Simulation summary

At the DFT-PBE level, Sr2NbSnO6 in P4/mmm (at 12 GPa) shows a cell volume per atom of 13 A^3/atom.
According to revPBE, Ni4N in Pm-3m has a cell volume per atom of 11 A^3/atom.